Formula; System; Functional; Normal stress (at 0% strain) [GPa]; Normal stress (at 3% strain) [GPa]; Normal stress (at 6% strain) [GPa]; Normal stress (at 9% strain) [GPa]; Normal stress (at 12% strain) [GPa]; Normal stress (at 15% strain) [GPa]
perfect crystal of bcc Mo; T = 0 K, pulled ⊥ (321), fixed transverse lattice, no shear, minimal cell (no slip possible), σ > 0 in tension; GGA-PBEsol; -0.2; 11.8; 21.1; 28.2; 33.8; 37.8
Σ5 (210)[001] symmetric tilt grain boundary in fcc Cu; 30-site bicrystal, 3.6 Å wide at its narrowest, GBs every 12 Å, 450 eV basis cutoff, strained along the GB normal at 0 K with lateral lattice constants fixed, ε = 0 at the pristine bicrystal length, positive = tensile; r²SCAN; 0.1; 5.1; 9.4; 12.8; 15.6; 17.8